[hybrid DFT (HSE06)] hexagonal lanthanum sesquioxide, Al on the La site, charge -1, spin 1/2, about Cs symmetry, nucleus: La with 7 O at 2.35 to 2.70 Å, 8.62 Å from the atom with the most spin (remark: hardly checked against measurements for such a metal; the cell is far too small for this state; the orbital term is left out, and may be large; the isotropic part lacks core polarization): ¹³⁹La isotropic hyperfine coupling constant = 13.6 MHz, lanthanum-139 axial hyperfine parameter b (with A∥ = a + 2b) = -0.26 MHz